Computed values

La<sub>2</sub>PtSn<sub>2</sub> [#12] | PET-OMAD-S (machine-learned potential) | lowest ω<sub>opt</sub>(Γ) (< 0 if imaginary): 45.36 cm^-1
V<sub>18</sub>CuNi<sub>2</sub>P<sub>3</sub> [#143] | DFT (PBEsol) | heat of formation: -0.39 eV atom⁻¹
NbSn<sub>2</sub>PtS<sub>8</sub> [#10], free-standing 2D crystal, 1 monolayer | rVV10 | heat of formation: -0.50 eV atom⁻¹
strontium orthostannate [#138], Si-for-Sn substitution (Si<sub>Sn</sub>), 1 of 4 replaced | r2SCAN meta-GGA | energy of substitution: -2.72 eV
Pd<sub>6</sub>Sb<sub>2</sub>P [#189] | DFT (PBEsol) | lowest ω<sub>opt</sub>(Γ) (< 0 if imaginary): 29.86 cm^-1
HfSnSe<sub>4</sub> [#11] | r2SCAN+D3(BJ) | calculated VBM–CBM gap: 0.80 eV
CaPb4S5 [Immm], (100) surface, 8.3 Å film | DFT-LDA | VBM depth below vacuum: 4.73 eV
TiSi<sub>3</sub>O<sub>8</sub> [#156] | vdW-DF-C09 (remark: doubtful: it includes the strain energy of another functional's geometry) | heat of formation: -2.75 eV atom⁻¹
ordered Sn<sub>0.0625</sub>Si<sub>0.4375</sub>Ge<sub>0.5</sub> [#156], neutral Sn antisite on the Si site (Sn<sub>Si</sub>) (site 1 of 3), relative to the pure elements, supercell of 32 atoms | DFT (PBEsol) | defect formation energy: 0.20 eV
In<sub>2</sub>Ga<sub>4</sub>Te<sub>3</sub>S<sub>3</sub>, Sb-for-Te substitution (Sb<sub>Te</sub>) (next to 3 Ga) in a sheet, 1 of 9 replaced | r2SCAN+D3(BJ) (remark: doubtful) | electron work function: 5.63 eV
BaSrCuGe(11-20) surface [#160], slab thickness = 4.3 Å | r2SCAN meta-GGA | electron work function: 2.49 eV
TaPd [P4/nmm], (100) surface, 6.6 Å film | HSE06 hybrid DFT | density of electronic states g(E) within roughly 0.2 eV on either side of the Fermi level: 0.746 states/eV per atom
tetragonal SmB2C2 [P4/mbm], (101) surface plane, 6.1-Å-thick slab | DFT (PBEsol) | E<sub>surf</sub>: 1.97 J/m2
FeB-type TiSi [Pnma], Ag substituting for Si, 1 in 16 | vdW-DF | density of electronic states g(E) within roughly 0.4 eV on either side of the Fermi level: 0.525 states/eV per atom
CaLaSi<sub>2</sub> [#63] | r2SCAN+D3(BJ) | density of electronic states g(E) within roughly 0.2 eV on either side of the Fermi level: 0.487 states/eV per atom
Ti<sub>5</sub>CuSb<sub>2</sub> [#15], Zn-for-Cu substitution (Zn<sub>Cu</sub>), 1 of 4 replaced | DFT (PBEsol) | energy of substitution: -0.41 eV